Task: estimate the PBEsol on HSE06 geometries result for a Cl–Ti defect pair (Cl_C–Ti_Si) in 4H-SiC (4H polytype, charge +1, spin 1, on the quasi-cubic site of C and the quasi-cubic site of Si, about Cs symmetry, nucleus: Si with 4 C at 1.89 to 1.90 Å and 1 Si at 2.62 Å, 5.75 Å from the atom with the most spin, mean of 2 alike) (remark: the ground state is unsure; the isotropic part lacks core polarization).
Answer: isotropic ²⁹Si hyperfine coupling a -9.43 MHz and axial ²⁹Si hyperfine coupling b (A∥ = a + 2b) -0.84 MHz